Computed values

hexagonal Ti3IrAgIn3 (No. 174)
functional: BEEF-vdW
formation energy: -0.25 eV per atom

orthorhombic SrAg2SiTe4 (No. 23)
functional: r2SCAN
formation energy: -0.57 eV per atom

trigonal VMoSi4C6 (No. 156)
functional: PBEsol
formation energy: 0.05 eV per atom

tetragonal sodium hydroselenide (No. 107)
functional: rev-vdW-DF2
formation energy: -0.53 eV per atom
measured: NaHSe (II, R-3m): formation enthalpy -27.8 kcal/mol

rhombohedral IrNiSi4 (No. 166)
functional: OFR2
formation energy: -0.43 eV per atom

tetragonal MgSc3Ag2 (No. 123)
functional: r2SCAN+SOC
formation energy: -0.21 eV per atom

trigonal Cd2Al2Se3Te2 (No. 164)
functional: PBEsol+D3(BJ)
formation energy: -0.48 eV per atom

cubic Zr2MoAu (No. 225)
functional: MACE-MPA-0 (machine-learned potential)
formation energy: -0.24 eV per atom

monoclinic ordered SrSn2Sb0.5As1.5 (No. 8)
functional: mBEEF
formation energy: -0.53 eV per atom

tetragonal nickel monogermanide (No. 129)
functional: HSE06
formation energy: -0.24 eV per atom

TiNi2P2 (P-3m1)
functional: HSE06
formation energy: -0.84 eV per atom

tetragonal NbZn2Ga (No. 123)
functional: PBEsol
formation energy: -0.29 eV per atom